Calculated properties

* CuZn7O8 in P4/mmm: r2SCAN meta-GGA mass per unit volume 6.972 g/cm^3, average nearest-neighbor distance 2.109 Å, cell length a 4.274 Å, lattice parameter c 8.466 Å, mean distance between the zinc site and the 6 closest atoms 2.131 Å
* GaRhHf in Pnma: DFT (PBEsol) mass per unit volume 11.92 g/cm^3, average nearest-neighbor distance 2.587 Å, cell length a 6.397 Å, lattice constant b 4.150 Å, lattice parameter c 7.370 Å, mean distance between the hafnium site and the 16 closest atoms 3.082 Å
* C4N5Te3 in P-1: r2SCAN+D3(BJ) mass per unit volume 4.227 g/cm^3, average nearest-neighbor distance 1.536 Å, cell length a 4.396 Å, lattice constant b 9.085 Å, lattice parameter c 10.21 Å, mean distance between the tellurium site and the 2 closest atoms 2.025 Å
* Ga4Pd3RuSr2 in P-4m2: r2SCAN meta-GGA mass per unit volume 7.386 g/cm^3, average nearest-neighbor distance 2.686 Å, cell length a 4.360 Å, lattice parameter c 10.34 Å, mean distance between the ruthenium site and the 4 closest atoms 2.502 Å